Computed values

## TaAlN2 (space group P-6)
MACE-MPA-0 (machine-learned potential) results
remark: without LO-TO splitting
top optical phonon: 603 cm-1

## Cl9Rb3Sb2 (space group P321)
PET-OMAD-S (machine-learned potential) results
remark: without LO-TO splitting
top optical phonon: 294 cm-1

## CdMgO8V4 (space group F-43m)
SevenNet-l3i5 (machine-learned potential) results
remark: without LO-TO splitting
top optical phonon: 629 cm-1

## AgCoO2 (space group R-3m), +1.5% uniaxial strain parallel to [0001]
PBE+U results
remark: without LO-TO splitting
top optical phonon: 629 cm-1